How well do first-principles methods describe tetragonal scheelite BiVO4?

Lattice constant c: calculated: optB86b-vdW 11.66 Å; LDA 11.43 Å; PBE 11.77 Å; revPBE 11.9 Å; PBEsol 11.57 Å; PBE0 11.63 Å; PBE+U 11.73 Å; AM05 11.62 Å; r²SCAN 11.62 Å; vdW-DF3-opt2 11.66 Å; HSE06 11.63 Å; optB88-vdW 11.71 Å; r2SCAN+D4 11.58 Å; revTPSS 11.62 Å | experiment: 11.722 Å (tetragonal scheelite type)
Lattice constant a: calculated: MS2 5.113 Å; optB88-vdW 5.151 Å; PBEsol 5.108 Å; LAK 5.17 Å; SCAN 5.115 Å; BEEF-vdW 5.187 Å; PBE0 5.108 Å; PBE+D3 5.134 Å; vdW-DF-cx 5.118 Å; r²SCAN 5.121 Å; PBE+U 5.171 Å; vdW-DF2 5.253 Å; PBE 5.168 Å; LDA 5.063 Å | experiment: 5.147 Å (tetragonal scheelite type)